Computed values

alpha-Al2O3 (space group R-3c), interstitial Cu, charge +1, no free-carrier scattering, 1e20 defects/cm³ by HSE06 (partly with r2SCAN force constants) + T-matrix and Boltzmann transport (remark: the same calculation in r2SCAN missed its lab check on dopants that give free carriers; the defect's scattering is probably a little low) -> lattice thermal conductivity perpendicular to the c axis at room temperature 27.8 W/mK, lattice thermal conductivity along the c axis at room temperature 29.7 W/mK